Formula & System & Method & Remark & Result \\
\hline
Hf(NMe2)4 adsorbed on chlorinated rutile TiO2(110), with 2.6 terminal Cl and 2.6 bridging Cl per nm² & coverage 0.87 per nm², intact & r2SCAN+rVV10 & partly dissociated, with a bond stretched by over 18%; the gap nearly closes, so it's sensitive to the cell and method; at best metastable, as a reacted form is lower in r2SCAN+rVV10 & net Bader charge of the adsorbate 0.69 e; adsorption-induced change in vacuum level, ΔE_vac -1.75 eV; absolute Hirshfeld spin moment of the adsorbate 0.49 μB \\
amorphous SiO2 with 4.1 OH per nm² & tricarbonyl(1,3-cyclohexadiene)ruthenium adsorbed on a full inhibitor layer of butylphosphonic acid (bound by BuPO3H2 + OH* → PC4H10O3* + H2O; 3.4 per nm²), 1.45 nm² cell & transition-state theory on ωB97M-V//r2SCAN+rVV10 & not checked against measurements; one patch of a glass that a learned potential made; the slab has a lower form; with estimated vibrations & Arrhenius desorption activation energy of the intact molecule at 250 °C 0.61 eV; log10 of the rate coefficient for molecular desorption in s⁻¹ at 150 °C 10.8; log10 of the rate coefficient for molecular desorption in s⁻¹ at 250 °C 12.2 \\
pre-reaction complex for the gas-phase reaction MoO2Br2 + HOSiH2OSiH2OH → MoO(OSiH2OSiH2OH)(OH)Br2 & singlet; path: proton relay through the neighboring OH; second reactant: a molecular model of a pair of neighbouring silanols; surface modeled: silica & ωB97X-D3(BJ) & - & H-O bond length (bond that breaks during the reaction) 0.97 angstrom; Mo–O distance (bond formed in the reaction) 2.43 angstrom; Mayer bond order (MBO) of the Mo–O bond created during the reaction 0.22; H···O separation for the shorter bond made in the reaction 3.27 angstrom; Mayer bond order (MBO) of the shorter H–O bond made in the reaction 0.00; bond distance d_H–O of the longer bond created by the reaction 3.33 angstrom \\
a Ge dangling bond (backed by three O) near the interface of nitrided GeO2 on Ge(001) & 5.1 Å into the amorphous GeO2 from interface 1, total charge 0, reaction: Ge• + H2 → Ge-H + H & HSE & one path at one site in one model; a doubtful saddle; no saddle lies above both ends; not checked against measurements & saddle-point energy relative to the neutral dangling bond and H2 at infinite separation 1.07 eV \\
TiF2 on the silicon-terminated (021) surface of C49-phase TiSi2 (lattice parameters a < c < b) & - & optB88-vdW//rev-vdW-DF2 & the same calculation in rev-vdW-DF2 missed its lab check; the surface itself rearranges & formation energy, ΔE_form, using solid Ti, HF gas and H2 gas as references -4.20 eV \\
gas-phase dissociative electron attachment e⁻ + Ru(MeCp)H → RuH⁻ + MeCp & - & B2GP-PLYP-D3(BJ)//ωB97X-D3(BJ) & not checked against measurements & Eth (thermochemical, 0 K) 3.58 eV \\
hafnon (HfSiO4) & Y-for-Hf substitution, in its lowest form at each charge & HSEsol & the supercell may bias an open shell's anisotropy; not checked against measurements & rate of change of formation energy with (001) in-plane biaxial tensile strain at charge 0 -160 meV/%; dE_f/dε for uniaxial stress ∥ [100] (ε > 0 in tension, q = 0, min. over orientations) -81 meV/%; strain derivative of the defect formation energy for uniaxial stress along [100] (tensile strain positive), charge state 0, maximum over defect orientations -70 meV/% \\
Cu + Ga system (two neutral atoms in free space) & lowest electronic state found, relative to the separate atoms & scalar-relativistic CCSD(T) & not checked against measurements & pair potential V(r) at r = 0.8 Å 268.9 eV; pair potential V(r) at r = 1.1 Å 58.74 eV; pair potential V(r) at r = 1.2 Å 35.59 eV; pair potential V(r) at r = 1.3 Å 21.74 eV; pair potential V(r) at r = 1.4 Å 12.95 eV; pair potential V(r) at r = 1.5 Å 7.360 eV \\